{"formula": "Sr3Cu2Fe2O5S2", "sg": "I4/mmm", "case": "(101) face, terminated by S over Cu, from the bulk band edges", "xc": "r2SCAN", "ionization potential [eV]": 3.4}